DFT results

Ti3Pt4Sb4 in I-42m | DFT-r2SCAN | magnetic moment per atom: 0.00 μ_B/atom